Calculated properties

Q: What does LDA on r²SCAN+rVV10 geometries give for Sc-for-Hf substitution at the (010)-plane 180° ferroelectric domain wall in o-phase (Pca2_1) HfO2 (no sign change of the tetragonal X_2⁻ mode, polar layers in register, net charge -1, defect at fractional position (0, 0, 0) of the nonpolar parent, wall area 53 Å² per defect, wall migration by the shift-inside path (O stays in its cation tetrahedron)) (remark: not checked against measurements; uncorrected for its images' field, which can attract the wall)?
A: The energy barrier for the domain wall to step through the defect in the easier direction is 0.149 eV, the energy barrier for the domain wall to step through the defect in the harder direction is 0.255 eV, the overall barrier to wall passage through the defect, lower-barrier direction is 0.399 eV and the overall energy barrier for the domain wall to pass the defect, harder direction is 0.401 eV.

Q: What does ωB97M-V//r²SCAN+rVV10 give for aniline adsorbed on α-cristobalite SiO2(101) with 4.9 F per nm² (coverage 0.61 per nm², intact) (remark: not checked against measurements)?
A: The electronic adsorption energy ΔE_ads, exothermic negative is -0.51 eV.

Q: What does r²SCAN+rVV10 give for the reaction [C3H4F3S]* + MoCl5 → Cl* + [C3H4F3S]MoCl4 at a full inhibitor layer of CF3C2H4SH (bound by CF3C2H4SH + NH2* → C3H4SF3* + NH3; 3.4 per nm²), less one molecule per cell, on amorphous Si3N4 with 4.3 NH2 and 4.3 NH per nm² (1.16 nm² cell) (remark: not checked against measurements; its edge-sharing tetrahedra may be unusually reactive; one patch of a glass that a learned potential made; the reference layer relaxed to a lower form; the slab has a lower form)?
A: The apparent barrier (transition state vs. separated reactants) is 0.11 eV, the reaction barrier from the adsorbed state is 1.20 eV, the reaction energy from the separated reactants to the adsorbed products is -1.17 eV and the overall energy change of reaction from isolated reactants to isolated products is -0.22 eV.

Task: estimate the B2GP-PLYP-D3(BJ)//ωB97X-D3(BJ) result for the gas-phase dissociative ionization e⁻ + GeMe(OH) → GeMe⁺ + OH + 2 e⁻ (remark: not checked against measurements).
Answer: minimum energy thermochemically required for the reaction at 0 K 11.36 eV

Task: estimate the r²SCAN + Boltzmann transport with a constant mean free path result for MgGa2 intermetallic (P63/mmc) (relaxed using the r2SCAN functional) (remark: not checked against measurements).
Answer: transverse ordinary magnetoresistance Δρ/ρ_0 (three-axis mean, B × mean free path = 100 T·nm) 2.1 %, transverse ordinary magnetoresistance Δρ/ρ_0 (three-axis mean, B × mean free path = 1000 T·nm) 59 %, longitudinal orbital magnetoresistance Δρ/ρ at Bℓ = 100 T nm, averaged over three axes 0.64 % and longitudinal orbital magnetoresistance Δρ/ρ at Bℓ = 1000 T nm, averaged over three axes 11 %

Task: estimate the harmonic transition-state theory on rev-vdW-DF2 result for the reaction Mo((CH3)3CN)2* → Mo(CH3C(CH2)(CH3)N)((CH3)3CN)* + H* on Mo(111) (remark: this method missed its lab check on barriers).
Answer: log10 k_f(200 °C) in s⁻¹ 6.7, log10 k_f(300 °C) in s⁻¹ 7.8, log10 k_f(400 °C) in s⁻¹ 8.6 and log10 of the reverse rate coefficient in s⁻¹ per surface site at 300 °C, for unit coverages of the reacting species 5.5

Task: estimate the transition-state theory on r²SCAN+rVV10 result for the reaction MoO2Cl2 → MoO2Cl* + Cl* on hydroxylated monoclinic ZrO2(-111), with 4.5 bridging OH per nm² (1.33 nm² cell, gas at 10 Pa) (remark: this method missed its lab check on sticking probabilities; includes a rearrangement of the surface; other bonds change too; with estimated vibrations).
Answer: log10(ν / s⁻¹) of the reaction out of the adsorbed state at 250 °C 12.8 and lg(k/s⁻¹) for the reaction starting from the adsorbed state, 250 °C 6.9

Q: What does HSE06 (relaxed in HSE06) give for an O vacancy in amorphous InGaZnO4 (cooled at 270 K/ps) (Fermi level at the conduction band minimum, against ½O2) (remark: a learned potential made the glass; not checked against measurements)?
A: The sample-to-sample standard deviation of the lowest-energy-site formation energy, charge state +2 is 0.25 eV and the sample-to-sample standard deviation of the lowest-energy-site formation energy, charge state 0 is 0.21 eV.

Task: estimate the PBEsol result for N at the Mo(110)/α-quartz SiO2(0001) coincidence interface with O-terminated SiO2 (Γ = 1/1.19 atoms/nm², 17:6 interface supercell, twisted by 4.7°, SiO2 lattice strained -0.9% and -4.3%) (remark: the same calculation in r2SCAN missed its lab check; an idealized interface, with no sites tried inside the SiO2; the partner has distorted; the conductor would break within itself first; the fracture surfaces are metastable; the bare oxygen-rich face may have a lower form).
Answer: Rice-Wang ΔW_sep per solute, solute retained on the cleaved Mo surface (< 0 embrittling) -1.33 eV

Task: estimate the PBEsol on r²SCAN+rVV10 geometries result for a free-standing (011) film of 5 cation layers cut from polar orthorhombic (Pmn21) HfO2 (indexed on a 3.4 × 5.1 × 3.8 Å cell, with 4 H2O taken up on each face per 43 Å² cell, faces named by its polarization as cut) (remark: not checked against measurements; the film left that phase as it relaxed, and what it became depends on the search).
Answer: surface excess energy per unit area relative to the parent crystal and gaseous H2O at 0 K, averaged over both sides -0.767 J/m² and energy measured from the monoclinic (P21/c) bulk and a reservoir of free H2O at 0 K -92.8 meV per cation

Q: What does ωB97X-D3(BJ) give for gaseous CrO2HEt (name: ethylhydridodioxochromium)?
A: The zero-point vibrational energy is 2.184 eV.

Task: estimate the PBEsol + Boltzmann transport with a constant mean free path result for YCuSi (yttrium copper silicide) (P63/mmc) (relaxed using the r2SCAN functional) (remark: not checked against measurements).
Answer: transverse ordinary magnetoresistance Δρ/ρ_0 (three-axis mean, B × mean free path = 100 T·nm) 1.9 %, transverse ordinary magnetoresistance Δρ/ρ_0 (three-axis mean, B × mean free path = 1000 T·nm) 66 %, longitudinal orbital magnetoresistance Δρ/ρ at Bℓ = 100 T nm, averaged over three axes 0.34 % and longitudinal orbital magnetoresistance Δρ/ρ at Bℓ = 1000 T nm, averaged over three axes 7.3 %

Q: What does LC-ωPBE-D3(BJ)/SMD//B3LYP-D4 give for aqueous-phase Si-N cleavage by HF + H3PO4 in Si(NH2)3-N(SiH3)2 (SiN cluster model) (with 3 extra water molecules treated explicitly, 1 mol L⁻¹ preassembled etchant, via an associative pathway) (remark: this method missed its lab check; in ωB97M-V/SMD it lies below a neighboring minimum, so is no barrier from that side)?
A: The G(TS2) − G(separated reactants) for H transfer at 25 °C is -57.5 kJ/mol.

Task: estimate the ωB97M-V//ωB97X-D3(BJ) result for the gas-phase dissociative ionization e⁻ + Mo(dmae)2 → Mo(dmae)⁺ + dmae + 2 e⁻ (dmae: 2-dimethylaminoethoxo) (remark: not checked against measurements; a ground state's spin is unsure).
Answer: minimum energy thermochemically required for the reaction at 0 K 10.44 eV

Q: What does r2SCAN give for F on O's site next to interstitial H in α-Al2O3 (R-3c) (charge 0)?
A: The q_Bader(Al) for one atom 1.7 Å from the defect center is 2.49 e, the q_Bader(Al) for one atom 2.0 Å from the defect center is 2.52 e, the q_Bader(Al) for one atom 2.1 Å from the defect center is 2.48 e, the q_Bader(Al) for one atom 2.2 Å from the defect center is 2.51 e, the q_Bader(O) for one atom 2.5 Å from the defect center is -1.67 e and the 4-atom average of the O net atomic charge (Bader) at 2.6 Å from the defect center is -1.68 e.

Task: estimate the scalar-relativistic r²SCAN result for an isolated system of one neutral strontium atom and one neutral antimony atom (classical trajectories on the repulsive branch of the lowest potential curve found, at the stated c.m. energy) (remark: not checked against measurements).
Answer: elastic momentum-transfer cross section Q_m at 100 eV 5.56 Å², elastic momentum-transfer cross section Q_m at 300 eV 3.39 Å², elastic momentum-transfer cross section Q_m at 1000 eV 1.85 Å² and elastic momentum-transfer cross section Q_m at 3000 eV 0.978 Å²

Q: What does CCSD(T) with measured sublimation enthalpies give for the reaction RhCl(PF3)2(g) + 2 N2O(g) → Rh(s) + 2 POF3(g) + 1/2 Cl2(g) + 2 N2(g)?
A: The enthalpy of reaction at 298 K is -7.34 eV.

Task: estimate the ωB97M-V//PBE0-D3(BJ) result for the gas-phase reaction Al(iBu)3 → AlH(iBu)2 + Me2C=CH2 (remark: not checked against measurements).
Answer: reaction enthalpy at 298 K 107.8 kJ/mol, reaction free energy at 298 K and 1 bar 53 kJ/mol, reaction free energy at 500 K and 1 bar 13 kJ/mol and reaction free energy at 700 K and 1 bar -27 kJ/mol

Task: estimate the RPBE on r²SCAN geometries result for the Si knock-on in silicon (Si) (Fd-3m) (struck atom bonded to 4 Si, 27.1 eV transferred, single event, 144 atoms per cell, 0 K, initial momentum along [-0.04 -0.73 1], 35° off the direction to a bonded atom, Si lying 3.8 Å downrange at a lateral offset of 0.6 Å) (remark: not checked against measurements).
Answer: excess potential energy ΔE_pot over the pristine lattice at the trajectory's highest-energy snapshot 20.96 eV

Q: What does RPBE ΔSCF on r²SCAN+rVV10 geometries give for a C atom (bonded to 3 H and Pt, and to Ru of the surface) of intact adsorbed Pt(MeCp)Me3 on RuAl(110) (clean surface) (at a coverage of 1.00/nm²) (remark: its lab check passed, but had no case like this; partly dissociated, with a bond stretched by over 18%; at best metastable, as a reacted form is lower)?
A: The Fermi-referenced C 1s XPS binding energy calibrated to a single measured peak is 283.87 eV.

Q: What does ωB97X-D3(BJ) give for the transition state of the gas-phase reaction HfI4 + B(OH)(OSiH3)2 → Hf(OB(OSiH3)2)I3 + HI (singlet path; second reactant: a molecular model of boron's hydroxyl; surface modeled: silica) (remark: another of the model's groups binds in the highest saddle, which may lie too low)?
A: The imag. freq. (abs. value) is 729 1/cm, the Hf–O bond length (additional bond between the reactants) is 2.31 angstrom, the Mayer bond order of the additional Hf–O bond between the two reactants is 0.31 and the overall charge on the first reactant's atoms by Hirshfeld (stockholder) partitioning is 0.02 e.

Task: estimate the scalar-relativistic r²SCAN result for an isolated system of one neutral copper atom and one neutral krypton atom (classical trajectories on the repulsive branch of the lowest potential curve found, at the stated c.m. energy) (remark: not checked against measurements).
Answer: elastic momentum-transfer cross section Q_m at 100 eV 3.77 Å², elastic momentum-transfer cross section Q_m at 300 eV 2.37 Å², elastic momentum-transfer cross section Q_m at 1000 eV 1.35 Å² and elastic momentum-transfer cross section Q_m at 3000 eV 0.693 Å²

Q: What does HSE06 ΔSCF on r²SCAN geometries give for an O atom (neighbours Ga at 1.91 Å (which has 3 O), Zn at 2.11 Å (4 O), In at 2.12 Å (5 O), In at 2.31 Å (6 O); 2.36 Å from the defect) at an O vacancy (charge 0; the missing O was bonded to 1 In, 1 Ga and 1 Zn; nearest metals Ga at 1.4 Å, In at 1.8 Å, Zn at 2.4 Å, Zn at 3.2 Å and Zn at 3.3 Å) in amorphous multicomponent oxide with In, Ga and Zn cations in a mole ratio of 1:1:2 (remark: not checked against measurements; a learned potential made the glass)?
A: The O 1s chemical shift in binding energy, referenced to the average of all O sites in the defect-free film is -0.64 eV.

Task: estimate the rev-vdW-DF2 with HSE06 band edges result for interstitial Ag in CuAu-ordered GaAlAs2 (P-4m2) (an ordered alloy, with the pure elements as reservoirs) (remark: a lower state may be missing; not checked against measurements).
Answer: defect formation energy E^f for a mid-gap Fermi level 2.02 eV and favoured charge state with the Fermi energy at the middle of the band gap 1 e

Q: What does r²SCAN+rVV10 give for NH2(ads) on clean Ir(111) (adsorbed without dissociation, 0.98/nm²)?
A: The shortest N-Ir bond length between adsorbate and surface is 2.08 angstrom and the largest Δd(N-H) on adsorption is -0.011 angstrom.

Q: What does scalar-relativistic ωB97M-V give for an isolated system of one neutral nickel atom and one neutral copper atom (b = 0 trajectory on the lowest electronic state found, as a function of relative translational energy) (remark: not checked against measurements)?
A: The minimum internuclear distance at a collision energy of 1 eV is 1.705 angstrom, the minimum internuclear distance at a collision energy of 3 eV is 1.601 angstrom, the minimum internuclear distance at a collision energy of 10 eV is 1.415 angstrom, the minimum internuclear distance at a collision energy of 30 eV is 1.205 angstrom, the minimum internuclear distance at a collision energy of 100 eV is 0.964 angstrom and the minimum internuclear distance at a collision energy of 300 eV is 0.747 angstrom.

Task: estimate the DD-PBE0 on r²SCAN geometries result for an added Li atom in a-SiOCN (11% H) (ε_F = E_g/2, referenced to the VBM) (remark: not checked against measurements; the glass is a bond-switching model).
Answer: energetically favoured charge state 1 e

Task: estimate the r²SCAN + Landauer transport result for the hcp-Ru asymmetric 70° (10 -6 -4 1)/(8 -6 -2 -9) grain boundary with F impurities (minimum-energy arrangement found, solute density 3.97 atoms nm⁻²) (remark: this method missed its lab check on pure metals' clean boundaries; the solute changed the boundary's structure; a lower structure may exist).
Answer: RA_doped − RA_clean 0.162 fΩ m², resistance-area product 0.921 fΩ m², mean electron reflection probability for incidence from the (10 -6 -4 1) grain 56.6 %, mean electron reflection probability for incidence from the (8 -6 -2 -9) grain 61.8 % and Landauer conductance per unit area 0.6431 ×10¹⁵ S/m²

Task: estimate the PBE0-D3(BJ) on r²SCAN+rVV10 geometries result for the reaction Si-O + H2S → Si-SH + H-O of one molecule with one Si-O bond in methyl-terminated OSG (SiCOH) with Me/Si ≈ 0.67 (Si27C18O45H54 cell) (representative scissile bond of 1.62 Å, attacked Si center bearing 3 O and 1 C, departing O 2-fold coordinated by Si with a bond angle of 150°) (remark: the same calculation in r2SCAN+rVV10 missed its lab check on reaction energies; the glass is a bond-switching model).
Answer: ΔE_rxn (vs. free molecule + empty glass, negative = favourable) 0.86 eV

Task: estimate the optB88-vdW//rev-vdW-DF2 result for an adlayer of atomic Si on Mo/Si-terminated tetragonal MoSi2(110) (slab cell with a surface area of 1.25 nm²) (remark: not checked against measurements).
Answer: adsorbate formation energy averaged over the layer, 0.8 nm⁻², with chemical potentials set by SiH4(g) and H2(g) -0.44 eV, adsorbate formation energy averaged over the layer, 2.4 nm⁻², with chemical potentials set by SiH4(g) and H2(g) -0.42 eV, adsorbate formation energy averaged over the layer, 11.2 nm⁻², with chemical potentials set by SiH4(g) and H2(g) -0.29 eV and adsorbate formation energy averaged over the layer, 13.6 nm⁻², with chemical potentials set by SiH4(g) and H2(g) -0.28 eV

Q: What does PBEsol on r²SCAN geometries give for interstitial Ir in amorphous Al2O3 (average of the lowest-energy sites of the cells) (remark: not checked against measurements; a learned potential made the glass)?
A: The (3+/2+) CTL above the VBM is 0.89 eV, the (2+/+) CTL above the VBM is 1.08 eV and the (+/-) CTL above the VBM is 2.18 eV.

Task: estimate the r2SCAN result for Li migration by the interstitial mechanism in NiSi (Pnma) (axes b < a < c).
Answer: q_Bader(Li) at the transition state 0.81 e, μ(Li) at the transition state 0.0 Bohr magnetons, defect relaxation volume in the saddle-point configuration 13.6 Å^3, shortest Li-Ni interatomic distance at the saddle point 2.14 angstrom and shortest Li-Si interatomic distance at the saddle point 2.20 angstrom